r2SCAN gives zirconium impurity at the (101̄1)[12̄10] symmetric tilt boundary in hexagonal close-packed ruthenium (segregation site: most open Ru, boundary area per solute atom = 0.66 nm²) (remark: this method missed its lab check) a segregation energy ΔE_seg from a bulk Ru substitutional site (negative if bound) of -0.59 eV.